Compound; Space group; Case; Method; Remark; Result
amorphous InGaZnO₄ generated with a cooling rate of 3 K/ps; -; O atom (bonded to 4 In at 2.11 to 2.20 Å), defect-free, melt-quenched sample 4; r2SCAN; "such values missed their lab check; a learned potential made the glass"; "C_Q(¹⁷O) -1.39 MHz; η (EFG) 0.86"
surface reaction Ir(CH₂CHCH₂)* + O* ⟶ Ir(CH₂CHCH)* + OH* on the Ir(211) slab; -; -; harmonic transition-state theory on optB88-vdW//rev-vdW-DF2; the same calculation in rev-vdW-DF2 missed its lab check on barriers; "log10 k_fwd (s⁻¹ per site, unit coverages) at 200 °C -1.8; log10 k_fwd (s⁻¹ per site, unit coverages) at 300 °C 0.7; log10 k_fwd (s⁻¹ per site, unit coverages) at 400 °C 2.5; log10 of the reverse reaction rate per site in s⁻¹ at unit coverages and 300 °C 0.6"
isolated neutral Mg–Xe atom pair; -; spin-polarized (unrestricted), lowest state found; scalar-relativistic r2SCAN; -; "excess of α over β electrons at an interatomic distance of 2 Å 0.00; excess of α over β electrons at an interatomic distance of 2.2 Å 0.00; excess of α over β electrons at an interatomic distance of 2.4 Å 0.00; excess of α over β electrons at an interatomic distance of 2.6 Å 0.00; excess of α over β electrons at an interatomic distance of 2.8 Å 0.00; excess of α over β electrons at an interatomic distance of 3 Å 0.00"
oxidation of the Si-Si linkage in SiH₂(OH)-SiH₂F (a molecular model of silicon) in aqueous media with H₂O₂ as the oxidant; -; extra explicit H2O: 3, etchant: 1 mol/L, path: alternative to lowest found, mechanism: multistep oxidation; ωB97M-V/C-PCM//B3LYP-D4; this method missed its lab check; activation free energy at 25 °C (largest rise from the reactants or any earlier minimum) 96.6 kJ/mol
alpha-quartz SiO2; P3221; C on Si's site next to Mg on Si's site, charge -1, C1 symmetry, local vibrational mode: the 2nd highest of 2; r2SCAN; -; "fraction of the mode's kinetic energy localized on the defect's C atom 0.63; fraction of the mode's kinetic energy on an O atom 1.32 Å from the defect's C (larger fraction of 2 such atoms) 0.13; mode kinetic energy fraction on O at 1.32 Å from the defect C atom (lower value of 2 such neighbors) 0.12; tilt of the defect C atom's oscillation direction away from the c-axis 51 °"
wurtzite AlN, 180° domain wall, (314̄0) wall plane; -; IDB* wall with one kink per 3.5 unit cells, moving by kink propagation, +3% biaxial strain in the basal plane; LDA on r2SCAN+rVV10 geometries; not checked against measurements; "domain wall energy density 249.4 mJ/m²; DW migration barrier (whole wall, one step) 98.9 mJ/m²"
Ti₃SiC₂; P6₃/mmc; -; r2SCAN; -; "mean Bader charge on titanium 1.63 e; mean Bader charge on silicon -1.05 e; mean Bader charge on carbon -1.92 e"
short-circuited Mo(110)/Hf₀.₅Zr₀.₅O₂(001)/Mo(110) capacitor with a polar Pca2_1 film; -; 8 cation planes thick, ordered alloy, bcc Mo strained to fit the film, abrupt single-domain model, polarization counted from cubic fluorite, with 1/2 O added and 1/2 H added for each outermost cation at its top interface; PBEsol on r2SCAN+rVV10 geometries; "not checked against measurements; such voltages were far off in lab checks, mostly with the wrong sign"; V_built-in (top-electrode minus bottom-electrode electron barrier, zero electric displacement) 0.13 V
4H-SiC; P6₃mc; Hᵢ-Cᵢ associate, 4H polytype, charge 0, spin 1/2, about Cs symmetry, nucleus: H with 1 C at 1.09 Å, part of the defect, 2.04 Å from the atom with the most spin; HSE06; -; "isotropic component of the ¹H hyperfine tensor -6.22 MHz; ¹H anisotropic hyperfine constant b (A∥ = a + 2b) 3.58 MHz; spin-up minus spin-down electron count in the atom's Voronoi cell 0.005 electrons; atomic s spin population ρ_s (PAW sphere) -0.001 electrons; atomic p spin population ρ_p (PAW sphere) 0.001 electrons"
TiN(111) capped by 1 ML O in the next-layer N positions, with one in three O bearing H; -; reaction O-H* + MoCl5 → O-MoCl4* + HCl, at a gas pressure of 10 Pa, in a 0.93 nm² simulation cell; transition-state theory on rev-vdW-DF2//r2SCAN+rVV10; "this method missed its lab check on sticking probabilities; includes a rearrangement of the surface; the saddle may be that of another motion"; "log10 of the net rate per site in s⁻¹ at 150 °C, ignoring competing reactions 4.1; log10 of the net rate per site in s⁻¹ at 250 °C, ignoring competing reactions 4.1; log10 of the net rate per site in s⁻¹ at 350 °C, ignoring competing reactions 4.1; log10 of the net rate per site in s⁻¹ at 450 °C, ignoring competing reactions 4.1"
NiAl; Pm3̄m; pure shear stress on the (112) plane in the [1̄1̄1] direction; PBEsol; -; "τ_true(γ = 21%) 6.03 GPa; τ_true(γ = 24.5%) 6.72 GPa; τ_true(γ = 28%) 7.21 GPa; τ_true(γ = 31.5%) 7.82 GPa; τ_true(γ = 35%) 8.05 GPa; τ_true(γ = 38.5%) 8.33 GPa"
monoclinic ZrO₂; P2₁/c; Cl_O, charge 0, spin 1/2, on the O site with 3 Zr at a mean 2.09 Å, about C1 symmetry, nucleus: Zr with 7 O at 2.03 to 2.32 Å, 4.02 Å from the atom with the most spin; r2SCAN on HSE06 geometries; -; spin-up minus spin-down electron count in the atom's Voronoi cell 0.029 electrons
shorted PbZr₀.₅Ti₀.₅O₃-based FeCAP (P4mm phase, (001) orientation) with Ag(001) electrodes; -; 17 cation planes thick, ending in PbO, ordered alloy, fcc Ag strained to fit the film, single domain, at the interface that the polarization points away from; r2SCAN+rVV10; "not checked against measurements; an interface reacted"; "areal density of O(film)–Ag(electrode) contacts 12.6 per nm²; minimum O(film)–Ag(electrode) interatomic distance d_min 2.43 Å; average length of interfacial contacts between O atoms of the film and Ag atoms of the electrode 2.43 Å; areal density of Pb(film)–Ag(electrode) contacts 25.2 per nm²; minimum Pb(film)–Ag(electrode) interatomic distance d_min 3.21 Å; average length of interfacial contacts between Pb atoms of the film and Ag atoms of the electrode 3.21 Å"
cubic InP; F4̄3m; H interstitial migration, path: the lowest for long-range travel, charge +1; HSE06; -; migration energy 1.01 eV
isolated neutral Co–Tl atom pair; -; lowest electronic state found, relative to the separated-atom limit; scalar-relativistic Hartree-Fock; not checked against measurements; "E_int at R = 0.35 Å 7775.6 eV; E_int at R = 0.4 Å 5301.3 eV; E_int at R = 0.45 Å 3744.7 eV; E_int at R = 0.5 Å 2707.2 eV; E_int at R = 0.6 Å 1445.2 eV; E_int at R = 0.7 Å 802.5 eV"
amorphous Ta2O5 with 4.7 OH per nm²; -; reaction Ru(dmbd)(CO)3 → Ru(dmbd)(CO)2* + CO (Ru(dmbd)(CO)3 = tricarbonyl(2,3-dimethylbutadiene)ruthenium), 1.27 nm² cell; r2SCAN+rVV10; "one patch of a glass that a learned potential made; other bonds change too; the slab has a lower form"; "q_Bader of the reacting O atom at the transition state -1.21 e; q_Bader of the reacting Ru atom at the transition state 0.85 e; q_Bader of the reacting C atom at the transition state 1.16 e"